Computed values

We ran HSE06 on tetragonal Ti2TaSn [P4/mmm] (remark: without LO-TO splitting) and found that its ω_max(Γ) is 257 cm⁻¹.